Computed values

Calculations on As₃Lu₂Ni₁₄ (R3m) with DFT (r2SCAN) yield a theoretical band gap of 0.00 eV.

Calculations on ErFS (P4/nmm) with DFT (r2SCAN) (remark: 4f levels left out) yield a theoretical band gap of 1.77 eV.

With hybrid DFT (HSE06), we obtain for silver metaperiodate (AgIO₄) (I4̄2m) a theoretical band gap of 1.67 eV. Experimentally, AgIO4 (I41/a) has an optical gap of 1.69 eV (powder, direct, UV-vis diffuse reflectance).

Calculations on CoCr₄FeS₈ (F4̄3m) with DFT (r2SCAN) yield a volume of 17.5 Å^3/atom.

With DFT (r2SCAN), we obtain for ordered Cs₀.₅Rb₀.₅SCN (P1) a mean sound velocity (Debye average) of 1.48 km s⁻¹, a fastest elastic wave speed in any crystal direction of 3.87 km s⁻¹, a speed of the slowest acoustic mode in its slowest direction of 0.80 km s⁻¹, an acoustic impedance Z (polycrystal) of 7.0 MRayl and a κ_min (Cahill, 300 K) of 0.34 W/m-K.

With DFT (r2SCAN), we obtain for magnesium boronitride (Mg₃BN₃) (P4/mmm) a theoretical smallest direct band-gap energy E_g,dir of 0.88 eV.

Calculations on Ba₃MnO₉Tc₂ (R3m) with r2SCAN+U yield a magnetic moment of 0.20 μB per atom.

Calculations on Au₃CuKNa (R3m) with DFT (r2SCAN) yield a volume of 20.0 Å^3/atom.

With PBE force theorem, Monte Carlo, we obtain for BaFe₇La (R3̄m) (transition: Curie) a force-theorem Curie point of 879 K.

With r2SCAN+U, with Eu²⁺ and U = 5 eV, we obtain for europium(II) telluride (EuTe) (F4̄3m) an E_g (r2SCAN+U, 4f electrons included) of 2.74 eV.

With DFT (r2SCAN), we obtain for CuSiTi (Pnma) a density ρ of 5.68 g/cc, an energy relative to competing phases of -39 meV/atom, an atomization energy per atom of 4.99 eV atom⁻¹ and a N(E_F) of 0.56 per eV per atom.

With PBEsol+DMFT at 600 K with a fixed double counting, paramagnetic, we obtain for GeMnTi (P6̄2m) (double counting: fixed, kelvin: 600) a gap in the paramagnetic DMFT spectral function of 0.0 eV, a long-time μ_loc (DMFT) of 2.1 μB and an instantaneous local moment (DFT+DMFT) of 2.77 μB.

With DFT (r2SCAN), we obtain for AgIn₃Zr₅ (P6₃/mcm) a volume of 21.9 Å^3/atom.

With DFT (r2SCAN), we obtain for copper(II) pyroarsenate (Cu₂As₂O₇) (C2/m) a formation energy of -1.10 eV atom⁻¹.

Calculations on Sr3Al2Sn2 (Immm) with DFT (PBE) yield a density ρ of 4.09 g/cc, an energy relative to competing phases of -10 meV/atom, an atomization energy per atom of 3.09 eV atom⁻¹ and a N(E_F) of 0.30 per eV per atom.

With DD-r2SCANH with spin-orbit coupling, we obtain for Cu₃Se₃Y (R3̄) an excess of the smallest direct bandgap over the fundamental bandgap at the DD-r2SCANH level of 0.11 eV.